Simulation summary

## (100)-oriented HfF₄ surface, ligand transfer F* + Al(CH3)3 → CH3* + AlF(CH3)2, which hands CH3 to a top Hf atom (originally bonded to 6 F; already with 1 CH3 in place of as many F), 1.52 nm² cell
RPBE//r2SCAN+rVV10 results
remark: not checked against measurements
energy of the most stable bound configuration located relative to reactants at infinite separation: 0.38 eV

## β-ZrF₄ (100) surface, ligand transfer F* + SiHCl(CH3)2 → Cl* + SiHF(CH3)2, which hands Cl to a top Zr atom (originally bonded to 6 F), 1.54 nm² cell
rev-vdW-DF2//r2SCAN+rVV10 results
remark: not checked against measurements
energy of the most stable bound configuration located relative to reactants at infinite separation: -0.99 eV
energy change from the most tightly bound state found to the separated products: 0.91 eV